Simulation summary

hydroxylated monoclinic HfO2(-111), with 2.3 terminal OH, 2.3 bridging OH and 2.3 H2O per nm², band of the bend of OH bonded to two Hf (the higher in wavenumber of 2 such; 3 modes per cell), 1.3 nm² cell by DFT-PBEsol (remark: not checked against measurements; rough, from few k-points) → total in-plane IR intensity per cell (both components added) 330 km/mol
gas-phase silylation reaction SiH2Cl2 + SiH4 → SiH3SiHCl2 + H2 by PBE0-D3(BJ)//ωB97X-D3(BJ) (remark: not checked against measurements) → ΔH_rxn at 298 K 5.0 kJ/mol
gas-phase DEA channel Rh(NH2)3 + e⁻ → Rh(NH2)2 + NH2⁻ by PBE0-D3(BJ)//ωB97X-D3(BJ) (remark: not checked against measurements) → 0 K thermochemical limit for the reaction 2.32 eV
post-reaction complex for the gas-phase ligand metathesis IrCl3 + BH3 → IrHCl2 + BH2Cl, triplet state by ωB97X-D3(BJ) → d(B–Cl) for the bond formed by the reaction 1.85 angstrom, Mayer bond order of the B–Cl bond formed in the reaction 1.03